| formula | symmetry | functional | mean electron effective mass [electron masses] |
|---|---|---|---|
| ClF₅Sn₂ | No. 107 | HSE06 | 0.50 |
| Sn3S2Se4 | P3m1 | LDA | 0.26 |